Relaxed structures from a DFT study of the gas-phase ligand exchange Ti(CH3)Br3 + Al(CH3)3 → Ti(CH3)2Br2 + Al(CH3)2Br

They can include metastable forms and fragments. Learned potentials proposed many of the starting structures.

The products' complex (1 Al, 3 Br, 4 C, 12 H and 1 Ti atoms, singlet), relaxed in ωB97X-D3(BJ):
21
pbc="F F F"
Ti 1.054 -0.621 1.237
Br 0.656 -1.738 -1.056
Br -1.351 0.352 0.793
Br 3.055 -1.854 1.449
C 0.328 -1.039 3.1
H -0.38 -1.879 2.999
H -0.209 -0.159 3.489
H 1.146 -1.318 3.778
Al -1.039 -0.065 -1.581
C -2.612 -0.958 -2.285
H -3.469 -0.266 -2.351
H -2.428 -1.349 -3.301
H -2.917 -1.807 -1.651
C 1.882 1.23 1.288
H 2.493 1.328 0.375
H 1.118 2.019 1.327
H 2.542 1.282 2.169
C -0.111 1.47 -2.327
H 0.275 1.255 -3.338
H -0.781 2.343 -2.41
H 0.747 1.773 -1.704

An intermediate (1 Al, 3 Br, 4 C, 12 H and 1 Ti atoms, singlet), relaxed in ωB97X-D3(BJ):
21
pbc="F F F"
Ti 0.692 0.101 -1.392
Br 2.462 -0.872 -2.596
Br 1.149 2.392 -1.744
Br 0.005 -2.272 -0.315
C -0.826 -0.348 -2.704
H -0.873 0.53 -3.37
H -0.51 -1.23 -3.279
H -1.8 -0.534 -2.235
Al -0.084 -0.369 1.109
C -0.575 -0.625 2.963
H 0.048 -1.396 3.444
H -0.457 0.307 3.542
H -1.626 -0.941 3.06
C 1.819 0.219 0.773
H 2.586 0.201 -0.016
H 2.19 -0.537 1.492
H 1.883 1.212 1.245
C -1.274 0.84 0.047
H -1.288 1.355 -0.921
H -2.236 0.302 0.112
H -1.285 1.666 0.784

An intermediate (1 Al, 3 Br, 4 C, 12 H and 1 Ti atoms, singlet), relaxed in ωB97X-D3(BJ):
21
pbc="F F F"
Ti -0.635 -1.261 -0.659
Br 1.064 -2.899 -0.754
Br -2.079 0.956 -0.139
Br -2.534 -2.637 -0.486
C -0.913 -0.664 -2.607
H -0.546 0.343 -2.839
H -0.373 -1.424 -3.197
H -1.989 -0.73 -2.819
Al 0.089 0.822 0.828
C -0.219 -0.965 1.723
H -0.822 -1.876 1.593
H 0.772 -1.29 2.076
H -0.737 -0.451 2.556
C 1.217 0.487 -0.789
H 1.13 1.452 -1.318
H 1.341 -0.27 -1.574
H 2.185 0.468 -0.252
C 0.672 2.26 1.985
H -0.069 2.468 2.773
H 1.627 2.017 2.481
H 0.823 3.194 1.418
